DFT results

## GaFeNiO4 (Imma), temperature: 600 K
r2SCAN+U results
frequency at 50% cumulative lattice thermal conductivity for 100 nm grains: 102 cm^-1
frequency at 90% cumulative lattice thermal conductivity for 100 nm grains: 274 cm^-1

## Sn2CsCl5 (I4/mcm), electrons in the conduction band
HSE06 with spin–orbit coupling results
Seebeck coefficient (1e+18 cm⁻³ doping, 300 K): -512 μV/K
Seebeck coefficient (1e+19 cm⁻³ doping, 300 K): -315 μV/K
Seebeck coefficient (1e+20 cm⁻³ doping, 300 K): -131 μV/K
Seebeck coefficient (1e+21 cm⁻³ doping, 300 K): -88 μV/K

## D019 GaFe3
PBEsol results
plasma frequency of the majority-spin carriers: 2.3 eV
N(EF) for majority spin: 0.45 per eV per atom
EPC constant λ (majority spin): 0.24
spin-resolved λtr for the majority channel: 0.29
minority-spin plasma energy: 1.8 eV
density of states at the Fermi energy in the minority spin channel: 0.35 per eV per atom

## Ga2SiSe (I-42d), temperature: 300 K
r²SCAN results
phononic part of the thermal conductivity: 11 W/(m·K)
κ_lat without phonon-isotope scattering: 12 W/(m·K)
lattice contribution to the thermal conductivity with 100 nm grains: 5.6 W/(m·K)
lattice component of thermal diffusivity: 7.0 mm²/s
CV per unit volume: 1.63 MJ/(m³ K)
heat-capacity-weighted anharmonic linewidth-to-frequency ratio in percent: 0.82

## ZnTl2I4 (P21)
r2SCAN+rVV10 results
remark: without LO-TO splitting
highest-frequency Γ mode without LO–TO splitting: 182 cm^-1

## CuInGeSe4 (I-4)
r2SCAN+rVV10 and r2SCAN results
remark: signs depend on the cell's orientation
piezoelectric matrix element e14 (stress-charge form): 0.09 C/m2
piezoelectric matrix element e15 (stress-charge form): 0.11 C/m2
piezoelectric matrix element e31 (stress-charge form): 0.12 C/m2
piezoelectric matrix element e36 (stress-charge form): 0.24 C/m2

## Ga2BaAs2O7 (R32)
r²SCAN results
remark: signs depend on the cell's orientation
EO coefficient r11: 2.22 pm/V
EO coefficient r41: -0.28 pm/V

## Rh3PrB2 (P6/mmm)
r²SCAN results
plasma energy ħω_p: 5.0 eV
square root of the mean-square Fermi velocity: 0.49 ×10⁶ m/s
logarithmic average phonon frequency ω_log: 15 meV
Allen–Dynes root-mean-square phonon frequency ω2: 23 meV
λ⟨(ħω)²⟩: 440 meV²
median phonon energy weighted by α²F(ω)/ω: 13 meV

## ZnYAsO (P4/nmm)
r²SCAN results
Frohlich coupling strength for holes: 1.29
binding energy of the hole polaron: 44 meV
polaronic hole mass: 0.60 m₀
average ħω_LO: 34 meV

## Se2S (P21), holes
HSE06 with spin–orbit coupling results
Seebeck coefficient (1e+18 cm⁻³ doping, 600 K): 602 μV/K
Seebeck coefficient (1e+19 cm⁻³ doping, 600 K): 405 μV/K
Seebeck coefficient (1e+20 cm⁻³ doping, 600 K): 220 μV/K
Seebeck coefficient (1e+21 cm⁻³ doping, 600 K): 100 μV/K

## HfBa2Se3S (Immm)
r2SCAN and r2SCAN+rVV10 results
highest polar longitudinal optical phonon frequency: 411 cm^-1

## Nb15Hf (Pm-3m)
r²SCAN results
temperature coefficient of resistance (TCR) at 300 K: 0.35 % per K
ρ(77 K): 6.7 μΩ cm
electrical resistivity ρ at 300 K of a 8 nm wire oriented along the most favourable of the three axes: 42 μΩ cm
current-weighted MFP at 300 K: 1.6 nm
Drude scattering time τ at 300 K: 2.4 fs
electronic contribution to the thermal conductivity at 300 K (Wiedemann–Franz law): 21 W/(m·K)

## alpha-GaPO4, positive charge carriers (holes)
r2SCAN with spin–orbit coupling results
remark: The holes are so heavy that they may hop rather than move in bands, which the calculation assumes
Seebeck coefficient (1e+18 cm⁻³ doping, 300 K): 835 μV/K
Seebeck coefficient (1e+19 cm⁻³ doping, 300 K): 637 μV/K
Seebeck coefficient (1e+20 cm⁻³ doping, 300 K): 438 μV/K
Seebeck coefficient (1e+21 cm⁻³ doping, 300 K): 238 μV/K

## Ca11Si4O18S (I4/mmm)
r²SCAN results
remark: has imaginary modes
lowest phonon frequency ω_min (imaginary shown as negative): -62 cm^-1
phonon cutoff frequency: 1002 cm^-1
highest LO phonon frequency at Γ: 985 cm^-1

## BaYGe4N7 (P63mc), at 600 K
r²SCAN results
median free path of the heat carriers: 30 nm
median phonon group velocity (heat-carrying modes): 3.4 km s⁻¹
median heat-carrier lifetime: 8.1 ps

## V2NiTe2O10 (P-1)
r2SCAN+U results
E above hull: 0.0 meV per atom
mass density: 5.35 g/cm3
formation energy E_f calculated with spin–orbit coupling (SOC): -1.729 eV/atom

## Al14Ca11O32 (C2)
r²SCAN results
max. thickness-shear k²: 1.4 %
thin-film piezo coefficient e31f (max.): 0.24 C/m2
maximum energy harvesting figure of merit: 1.1 GPa

## distorted perovskite HfSrS3, positive charge carriers (holes)
HSE06 with spin–orbit coupling results
Seebeck coefficient (1e+18 cm⁻³ doping, 600 K): 577 μV/K
Seebeck coefficient (1e+19 cm⁻³ doping, 600 K): 381 μV/K
Seebeck coefficient (1e+20 cm⁻³ doping, 600 K): 202 μV/K
Seebeck coefficient (1e+21 cm⁻³ doping, 600 K): 92 μV/K

## BiTlS2 (R-3m), positive charge carriers (holes)
r2SCAN with spin–orbit coupling results
remark: The undoped crystal's own electrons and holes change the coefficient by 10 μV/K or more up to 10¹⁸ per cm³ at 300 K, up to 10¹⁹ at 600 K and up to 10¹⁹ at 900 K, and the second set's often at heavier doping and lower temperature too. Those values, of which some even have their sign reversed, hang on the gap, and on giving electrons and holes the same relaxation time. r2SCAN usually makes a gap too narrow. HSE06 gives these bands a gap of 0.27 eV
(S²σ/τ)_max at T = 300 K: 12 ×10¹⁰ W/(m K² s)
(S²σ/τ)_max at T = 600 K: 46 ×10¹⁰ W/(m K² s)
(S²σ/τ)_max at T = 900 K: 85 ×10¹⁰ W/(m K² s)

## MnNa6Se4 (P63mc), temperature: 300 K
r2SCAN+rVV10 results
lattice contribution to the thermal conductivity parallel to a: 0.96 W/(m·K)
lattice thermal conductivity κl in the b direction: 0.96 W/(m·K)
lattice thermal conductivity along the c axis: 1.1 W/(m·K)

## KBe2(BO3)F2 (R32)
r²SCAN results
phonon cutoff frequency: 1424 cm^-1
highest LO phonon frequency at Γ: 1412 cm^-1
average phonon frequency ⟨ω⟩: 527 cm^-1
Debye temperature from the mean phonon frequency: 1011 K
largest gap in the phonon spectrum: 240 cm^-1
zero-point energy correction: 98.1 meV per atom

## B33 PtHf (Cmcm)
r²SCAN results
one-dimensional rms displacement of Hf atoms at 0 K: 0.030 Å
one-dimensional rms displacement of Pt atoms at 0 K: 0.030 Å

## ordered Mg0.25Cd0.75Se (P-43m), electrons in the conduction band
HSE06 with spin–orbit coupling results
Seebeck coefficient (1e+18 cm⁻³ doping, 600 K): -338 μV/K
Seebeck coefficient (1e+19 cm⁻³ doping, 600 K): -157 μV/K
Seebeck coefficient (1e+20 cm⁻³ doping, 600 K): -48 μV/K

## Cu3TaTe2Se2 (Cmm2), electrons
HSE06 with spin–orbit coupling results
(S²σ/τ)_max at T = 300 K: 15 ×10¹⁰ W/(m K² s)
(S²σ/τ)_max at T = 600 K: 30 ×10¹⁰ W/(m K² s)
(S²σ/τ)_max at T = 900 K: 36 ×10¹⁰ W/(m K² s)

## EuNaPS4 (P21/m)
r²SCAN results
remark: has imaginary modes; without LO-TO splitting
highest-frequency Γ mode without LO–TO splitting: 576 cm^-1

## CaSn2F6 (C2/c)
r²SCAN results
average self-force constant of Ca: 122 N/m
average self-force constant of Sn: 176 N/m
average self-force constant of F: 86 N/m

## NiSrC2 (Amm2)
r²SCAN results
average electronic contribution to the dielectric constant: 10.92

## D024 Pt3Ti
r²SCAN results
pressure coefficient dω/dp of the highest optical phonon: 2.0 cm-1/GPa
−d ln ω_max/d ln V: 2.10
lowest Grüneisen parameter among modes from 50 cm-1 upward: 1.9
incompressibility: 258 GPa

## Ag2KPS4 (I-42m)
r²SCAN results
remark: signs depend on the cell's orientation
r41^el: 2.29 pm/V
r63^el: 2.01 pm/V

## GaSe2 (P1), temperature: 600 K
r2SCAN+rVV10 results
median group velocity vg of the heat carriers in the most thermally resistive direction: 1.2 km s⁻¹
τ_median of heat carriers along the axis of smallest κ: 8.7 ps

## ordered Sn0.75Ge0.25Te (R3m)
r2SCAN+rVV10 results
nearest-neighbour bond length d(Ge–Te): 2.84 Å
nearest-neighbour bond length d(Sn–Te): 3.05 Å

## CaO (P63/mmc), at 300 K
r²SCAN results
phononic part of the thermal conductivity: 43 W/(m·K)
κ_lat without phonon-isotope scattering: 44 W/(m·K)
lattice contribution to the thermal conductivity with 100 nm grains: 22 W/(m·K)
lattice component of thermal diffusivity: 20 mm²/s
CV per unit volume: 2.10 MJ/(m³ K)
heat-capacity-weighted anharmonic linewidth-to-frequency ratio in percent: 1.1
lab value: CaO (Fm-3m): thermal conductivity = 13.9 W/(m K) (ceramic, pore-free)